First-principles data

| Crystal | Symmetry | System | Method | Remark | Result |
|---|---|---|---|---|---|
| C15 NbCo2 | Fd-3m | Zr substituting for Co, 6.25% Zr | DFT (PBEsol) | - | average DOS within approximately ±0.4 eV of the Fermi level 1.448 states/eV per atom |
| Hf3Se | Cmcm | Nb substituting for Hf (15-fold site), 1 in 18 | HSE06 hybrid DFT | doubtful: the cell isn't fully relaxed | substitution energy E_sub 0.82 eV |